{"compound": "wurtzite AlN", "space_group": "P63mc", "system": "S on N's site next to Si on Al's site, charge +1, spin 1/2, about Cs symmetry, nucleus: N with 1 Si at 1.78 Å and 3 Al at 1.93 Å, 1.78 Å from the atom with the most spin", "method": "DFT-HSE06", "¹⁴N principal hyperfine coupling constant (smallest in magnitude) [MHz]": 25.4, "¹⁴N HFC principal value A_ii (second largest in magnitude) [MHz]": 25.6, "A(¹⁴N) principal value (largest in magnitude) [MHz]": 31.3, "part of the ¹⁴N hyperfine constant a_iso due to core-electron spin polarization [MHz]": -1.16}
{"compound": "wurtzite GaN", "space_group": "P63mc", "system": "As on N's site next to Be on Ga's site, charge 0, spin 1/2, about Cs symmetry, nucleus: N with 1 Be at 1.73 Å and 3 Ga at 1.95 to 1.97 Å, 2.99 Å from the atom with the most spin, mean of 2 alike", "method": "DFT-HSE06", "¹⁴N principal hyperfine coupling constant (smallest in magnitude) [MHz]": 8.26, "¹⁴N HFC principal value A_ii (second largest in magnitude) [MHz]": 8.27, "A(¹⁴N) principal value (largest in magnitude) [MHz]": 19.4, "part of the ¹⁴N hyperfine constant a_iso due to core-electron spin polarization [MHz]": -3.62}